Computed values

SiO2 on Si0.75Ge0.25(001) strained to Si, Si dangling bond (backed by two Si and one Ge, a model of the Pb1 centre) near the interface, 1.0 Å into the Si0.75Ge0.25 from interface 1, total charge +1, reaction: Si-H + H in a bond of the channel → bare Si + H2
functional: hybrid DFT (HSE06)
remark: one path at one site in one model; the H2 is bound to the site; this method missed its lab check
E_saddle w.r.t. isolated dangling bond (q = 0) + H₂(g) + hole at the Si₀.₇₅Ge₀.₂₅ VB edge: 0.80 eV
energy of the final configuration relative to an isolated uncharged dangling bond, H₂ in vacuum and a hole at the valence-band maximum of Si₀.₇₅Ge₀.₂₅: 0.31 eV

Si dangling bond backed by two Si and one Ge near the interface of the HfO₂/SiO₂ stack on Si₀.₇₅Ge₀.₂₅(001) strained to Si, 0.4 Å into the Si0.75Ge0.25 from interface 1, the upper (001) face of Si0.75Ge0.25 against SiO2, total charge +1, reaction: Si-H + H on an anion → bare Si + H2
functional: hybrid DFT (HSE06)
remark: one path at one site in one model; this method missed its lab check
E_saddle w.r.t. isolated dangling bond (q = 0) + H₂(g) + hole at the Si₀.₇₅Ge₀.₂₅ VB edge: 0.90 eV
energy of the final configuration relative to an isolated uncharged dangling bond, H₂ in vacuum and a hole at the valence-band maximum of Si₀.₇₅Ge₀.₂₅: 0.05 eV